Relaxed structures from a DFT study of CH2OH adsorbed on Ru(0001) precovered with 5.9 CO per nm²

They can include metastable forms and reference structures, such as a clean host or a free molecule. Learned potentials proposed many of the starting structures, and made any amorphous part.

A slab (C7H3O7Ru64), relaxed in rev-vdW-DF2 with the first 32 atoms held:
81
Lattice="10.8425 0 0 -5.4212 9.3898 0 0 0 22.5" pbc="T T F"
Ru 0 1.565 6
Ru 2.711 1.565 6
Ru 5.421 1.565 6
Ru 8.132 1.565 6
Ru -1.355 3.912 6
Ru 1.355 3.912 6
Ru 4.066 3.912 6
Ru 6.777 3.912 6
Ru -2.711 6.26 6
Ru 0 6.26 6
Ru 2.711 6.26 6
Ru 5.421 6.26 6
Ru -4.066 8.607 6
Ru -1.355 8.607 6
Ru 1.355 8.607 6
Ru 4.066 8.607 6
Ru 1.355 0.783 8.138
Ru 4.066 0.783 8.138
Ru 6.777 0.783 8.138
Ru 9.487 0.783 8.138
Ru 0 3.13 8.138
Ru 2.711 3.13 8.138
Ru 5.421 3.13 8.138
Ru 8.132 3.13 8.138
Ru -1.355 5.477 8.138
Ru 1.355 5.477 8.138
Ru 4.066 5.477 8.138
Ru 6.777 5.477 8.138
Ru -2.711 7.825 8.138
Ru 0 7.825 8.138
Ru 2.711 7.825 8.138
Ru 5.421 7.825 8.138
Ru 8.156 1.558 10.247
Ru 1.37 3.913 10.246
Ru 4.077 3.909 10.248
Ru 0.01 1.56 10.265
Ru 2.72 1.56 10.265
Ru 5.419 1.574 10.251
Ru -1.351 3.914 10.256
Ru 6.781 3.896 10.274
Ru -2.69 6.251 10.277
Ru -0.001 6.263 10.251
Ru 2.716 6.261 10.252
Ru 5.438 6.267 10.271
Ru -4.046 8.591 10.276
Ru -1.338 8.605 10.269
Ru 1.377 8.597 10.254
Ru 4.053 8.599 10.285
Ru 1.368 0.751 12.328
Ru 4.093 0.772 12.305
Ru 9.47 0.764 12.311
Ru 5.452 3.136 12.312
Ru 8.113 3.116 12.313
Ru 0.004 7.848 12.311
Ru 2.708 7.845 12.322
Ru 6.784 0.789 12.449
Ru -0.031 3.129 12.413
Ru 2.739 3.112 12.418
Ru 6.763 5.436 12.354
Ru -1.359 5.491 12.386
Ru 1.327 5.51 12.416
Ru 4.097 5.485 12.427
Ru 5.41 7.844 12.353
Ru -2.721 7.893 12.495
C -2.662 6.241 13.787
C -3.635 8.854 14.207
H 1.473 0.575 14.263
C 6.746 0.785 14.341
C 2.88 2.877 14.286
C -0.431 2.998 14.261
C 4.308 5.627 14.293
C 1.12 5.799 14.279
O 5.977 8.154 14.525
O -2.912 6.094 14.962
H 6.228 7.318 14.985
H -2.917 8.786 15.041
O 2.948 2.719 15.432
O -0.646 2.916 15.397
O 4.46 5.734 15.439
O 1.012 5.957 15.421
O 6.718 0.78 15.498

A slab (C7H3O7Ru64), relaxed in rev-vdW-DF2 with the first 32 atoms held:
81
Lattice="10.8425 0 0 -5.4212 9.3898 0 0 0 22.5" pbc="T T F"
Ru 0 1.565 6
Ru 2.711 1.565 6
Ru 5.421 1.565 6
Ru 8.132 1.565 6
Ru -1.355 3.912 6
Ru 1.355 3.912 6
Ru 4.066 3.912 6
Ru 6.777 3.912 6
Ru -2.711 6.26 6
Ru 0 6.26 6
Ru 2.711 6.26 6
Ru 5.421 6.26 6
Ru -4.066 8.607 6
Ru -1.355 8.607 6
Ru 1.355 8.607 6
Ru 4.066 8.607 6
Ru 1.355 0.783 8.138
Ru 4.066 0.783 8.138
Ru 6.777 0.783 8.138
Ru 9.487 0.783 8.138
Ru 0 3.13 8.138
Ru 2.711 3.13 8.138
Ru 5.421 3.13 8.138
Ru 8.132 3.13 8.138
Ru -1.355 5.477 8.138
Ru 1.355 5.477 8.138
Ru 4.066 5.477 8.138
Ru 6.777 5.477 8.138
Ru -2.711 7.825 8.138
Ru 0 7.825 8.138
Ru 2.711 7.825 8.138
Ru 5.421 7.825 8.138
Ru 5.408 1.565 10.238
Ru 8.153 1.572 10.245
Ru 2.719 1.55 10.268
Ru 0.015 1.552 10.256
Ru -1.348 3.928 10.265
Ru 1.364 3.916 10.252
Ru 4.079 3.912 10.271
Ru 6.774 3.892 10.289
Ru -2.708 6.259 10.274
Ru -0.008 6.256 10.251
Ru 2.726 6.266 10.272
Ru 5.438 6.265 10.26
Ru -4.059 8.612 10.254
Ru -1.333 8.613 10.264
Ru 1.367 8.588 10.255
Ru 4.056 8.613 10.261
Ru 1.356 0.781 12.321
Ru 4.081 0.787 12.319
Ru 9.482 0.78 12.31
Ru 8.155 3.128 12.31
Ru 6.808 5.434 12.337
Ru -1.353 5.476 12.319
Ru 4.072 5.488 12.336
Ru 0.013 7.829 12.308
Ru 2.707 7.861 12.32
Ru 6.783 0.787 12.43
Ru -0.02 3.119 12.435
Ru 2.718 3.087 12.408
Ru 5.455 3.209 12.393
Ru 1.35 5.514 12.432
Ru -2.665 7.853 12.435
Ru 5.407 7.868 12.43
C 5.708 4.347 14.205
C 6.694 0.857 14.313
C 2.854 2.681 14.256
C -0.346 3.019 14.298
H 6.569 5.09 14.344
C 1.413 5.757 14.305
C -2.438 7.877 14.312
C 5.191 7.946 14.284
O 4.462 5.047 14.485
H 5.897 3.586 14.982
H 4.611 5.805 15.092
O 2.924 2.444 15.389
O -0.534 2.966 15.44
O 5.057 7.891 15.443
O 6.638 0.921 15.47
O 1.481 5.891 15.454
O -2.316 7.882 15.465

A slab (C7H3O7Ru64), relaxed in rev-vdW-DF2 with the first 32 atoms held:
81
Lattice="10.8425 0 0 -5.4212 9.3898 0 0 0 22.5" pbc="T T F"
Ru 0 1.565 6
Ru 2.711 1.565 6
Ru 5.421 1.565 6
Ru 8.132 1.565 6
Ru -1.355 3.912 6
Ru 1.355 3.912 6
Ru 4.066 3.912 6
Ru 6.777 3.912 6
Ru -2.711 6.26 6
Ru 0 6.26 6
Ru 2.711 6.26 6
Ru 5.421 6.26 6
Ru -4.066 8.607 6
Ru -1.355 8.607 6
Ru 1.355 8.607 6
Ru 4.066 8.607 6
Ru 1.355 0.783 8.138
Ru 4.066 0.783 8.138
Ru 6.777 0.783 8.138
Ru 9.487 0.783 8.138
Ru 0 3.13 8.138
Ru 2.711 3.13 8.138
Ru 5.421 3.13 8.138
Ru 8.132 3.13 8.138
Ru -1.355 5.477 8.138
Ru 1.355 5.477 8.138
Ru 4.066 5.477 8.138
Ru 6.777 5.477 8.138
Ru -2.711 7.825 8.138
Ru 0 7.825 8.138
Ru 2.711 7.825 8.138
Ru 5.421 7.825 8.138
Ru 5.42 1.561 10.249
Ru 1.359 3.906 10.247
Ru 6.794 3.919 10.242
Ru 0.005 6.261 10.245
Ru 1.375 8.61 10.248
Ru 0.008 1.573 10.296
Ru 2.732 1.578 10.272
Ru 8.121 1.573 10.265
Ru -1.346 3.9 10.262
Ru 4.057 3.913 10.251
Ru 5.422 6.239 10.272
Ru -2.709 6.271 10.25
Ru 2.717 6.267 10.255
Ru -4.052 8.605 10.277
Ru -1.361 8.599 10.261
Ru 4.056 8.593 10.259
Ru 4.082 0.816 12.304
Ru 6.759 0.807 12.305
Ru 2.714 3.114 12.315
Ru 4.086 5.469 12.311
Ru 6.752 5.496 12.312
Ru 5.429 7.777 12.338
Ru 1.394 0.791 12.351
Ru 9.474 0.82 12.43
Ru -0.005 3.147 12.381
Ru 8.135 3.119 12.353
Ru -1.382 5.493 12.398
Ru 1.379 5.465 12.419
Ru 2.715 7.835 12.402
Ru -2.76 7.88 12.405
Ru 0.035 7.861 12.411
Ru 5.425 3.142 12.451
C 4.055 8.656 13.78
C -1.244 2.194 13.902
C 5.446 3.169 14.342
C 1.613 5.261 14.289
C -1.677 5.585 14.268
C 0.254 8.184 14.264
C -3.175 8.454 14.436
O 1.548 0.348 14.489
H 0.655 0.199 14.883
H -3.79 7.693 14.939
O 4.345 8.509 14.944
H -2.226 8.585 14.972
O -1.222 2.394 15.07
O 1.74 5.155 15.434
O -1.843 5.645 15.412
O 0.363 8.36 15.404
O 5.464 3.18 15.499

A slab (C7H3O7Ru64), relaxed in rev-vdW-DF2 with the first 32 atoms held:
81
Lattice="10.8425 0 0 -5.4212 9.3898 0 0 0 22.5" pbc="T T F"
Ru 0 1.565 6
Ru 2.711 1.565 6
Ru 5.421 1.565 6
Ru 8.132 1.565 6
Ru -1.355 3.912 6
Ru 1.355 3.912 6
Ru 4.066 3.912 6
Ru 6.777 3.912 6
Ru -2.711 6.26 6
Ru 0 6.26 6
Ru 2.711 6.26 6
Ru 5.421 6.26 6
Ru -4.066 8.607 6
Ru -1.355 8.607 6
Ru 1.355 8.607 6
Ru 4.066 8.607 6
Ru 1.355 0.783 8.138
Ru 4.066 0.783 8.138
Ru 6.777 0.783 8.138
Ru 9.487 0.783 8.138
Ru 0 3.13 8.138
Ru 2.711 3.13 8.138
Ru 5.421 3.13 8.138
Ru 8.132 3.13 8.138
Ru -1.355 5.477 8.138
Ru 1.355 5.477 8.138
Ru 4.066 5.477 8.138
Ru 6.777 5.477 8.138
Ru -2.711 7.825 8.138
Ru 0 7.825 8.138
Ru 2.711 7.825 8.138
Ru 5.421 7.825 8.138
Ru 0.015 1.566 10.247
Ru -2.715 6.265 10.24
Ru 2.725 1.554 10.258
Ru 5.422 1.554 10.264
Ru 8.131 1.573 10.268
Ru -1.349 3.886 10.255
Ru 1.349 3.916 10.255
Ru 4.07 3.919 10.252
Ru 6.799 3.919 10.264
Ru 2.726 6.247 10.278
Ru 5.43 6.242 10.264
Ru 0.009 6.268 10.261
Ru -4.054 8.613 10.259
Ru -1.36 8.59 10.269
Ru 1.35 8.61 10.28
Ru 4.068 8.598 10.263
Ru 1.351 0.797 12.305
Ru 6.787 0.808 12.343
Ru 0.007 3.131 12.306
Ru 8.142 3.149 12.317
Ru 1.367 5.47 12.306
Ru 4.066 5.483 12.322
Ru 6.802 5.495 12.317
Ru 2.69 7.807 12.346
Ru 4.056 0.838 12.351
Ru 9.51 0.818 12.422
Ru 2.683 3.136 12.438
Ru 5.446 3.157 12.432
Ru -1.353 5.442 12.428
Ru -2.704 7.818 12.387
Ru 5.449 7.805 12.428
Ru 0.069 7.824 12.47
C -1.407 8.616 13.752
C 1.352 8.129 14.197
C 9.578 1.122 14.291
C 2.45 3.158 14.315
C 5.658 3.215 14.306
C -1.304 5.344 14.317
C 5.642 7.639 14.306
H 2.477 7.856 14.274
O 6.74 0.157 14.515
H 5.859 0.322 14.933
O -1.39 8.934 14.925
H 0.926 7.537 15.023
O 9.622 1.294 15.435
O 2.317 3.167 15.466
O 5.78 3.212 15.46
O -1.254 5.308 15.473
O 5.734 7.547 15.457

A slab (C7H3O7Ru64), relaxed in rev-vdW-DF2 with the first 32 atoms held:
81
Lattice="10.8425 0 0 -5.4212 9.3898 0 0 0 22.5" pbc="T T F"
Ru 0 1.565 6
Ru 2.711 1.565 6
Ru 5.421 1.565 6
Ru 8.132 1.565 6
Ru -1.355 3.912 6
Ru 1.355 3.912 6
Ru 4.066 3.912 6
Ru 6.777 3.912 6
Ru -2.711 6.26 6
Ru 0 6.26 6
Ru 2.711 6.26 6
Ru 5.421 6.26 6
Ru -4.066 8.607 6
Ru -1.355 8.607 6
Ru 1.355 8.607 6
Ru 4.066 8.607 6
Ru 1.355 0.783 8.138
Ru 4.066 0.783 8.138
Ru 6.777 0.783 8.138
Ru 9.487 0.783 8.138
Ru 0 3.13 8.138
Ru 2.711 3.13 8.138
Ru 5.421 3.13 8.138
Ru 8.132 3.13 8.138
Ru -1.355 5.477 8.138
Ru 1.355 5.477 8.138
Ru 4.066 5.477 8.138
Ru 6.777 5.477 8.138
Ru -2.711 7.825 8.138
Ru 0 7.825 8.138
Ru 2.711 7.825 8.138
Ru 5.421 7.825 8.138
Ru 8.137 1.567 10.246
Ru 1.354 3.914 10.245
Ru 4.078 3.913 10.244
Ru 0.016 1.579 10.266
Ru 2.72 1.56 10.269
Ru 5.418 1.577 10.259
Ru -1.342 3.903 10.269
Ru 6.78 3.899 10.28
Ru -2.695 6.249 10.267
Ru -0.003 6.273 10.253
Ru 2.713 6.262 10.255
Ru 5.435 6.272 10.274
Ru -4.055 8.598 10.271
Ru -1.343 8.605 10.266
Ru 1.387 8.601 10.253
Ru 4.054 8.59 10.268
Ru 1.373 0.76 12.331
Ru 4.077 0.776 12.305
Ru 5.435 3.146 12.319
Ru 8.129 3.138 12.319
Ru -0.016 3.164 12.322
Ru 6.753 5.434 12.35
Ru 2.693 7.839 12.327
Ru 5.409 7.835 12.347
Ru 0.006 7.851 12.306
Ru 6.746 0.791 12.442
Ru 9.485 0.811 12.413
Ru 2.717 3.112 12.423
Ru -1.355 5.467 12.387
Ru 1.307 5.51 12.422
Ru 4.088 5.492 12.422
Ru -2.723 7.893 12.481
C -2.651 6.237 13.77
C -3.63 8.842 14.198
H 1.462 0.559 14.26
C 6.346 0.799 14.292
C 9.468 1.008 14.297
C 2.775 2.892 14.296
C 4.228 5.649 14.296
C 0.987 5.68 14.285
O 5.996 8.119 14.518
O -2.95 6.083 14.935
H 6.277 7.277 14.952
H -2.91 8.786 15.031
O 6.102 0.803 15.426
O 9.474 1.128 15.448
O 2.804 2.744 15.445
O 0.829 5.778 15.428
O 4.336 5.765 15.445
